Calculations on FeCa₃O₄ in Pm3̄m with DFT-PBEsol yield a bulk modulus K of 129 GPa. With r2SCAN+D4, we obtain for Cd substituting for In in InGa2Al3As6 in Pmm2 (1 in 4) a calculated width of the largest electronic gap close to E_F of 1.146 eV and a calculated ε(lowest unoccupied) − ε(highest occupied) of 0.000 eV. With DFT-HSE06, we obtain for the neutral Mg vacancy in NiRh₂MgN in P4/mmm (supercell size: 30 atoms) a near-Fermi-level density of states (DOS, window half-width ≈ 0.4 eV) of 0.387 states/eV per atom. With DFT-r2SCAN, we obtain for Nb₂ScLuO₈ in P2 a mean bond length at the Nb site for 6-fold coordination of 2.011 Å.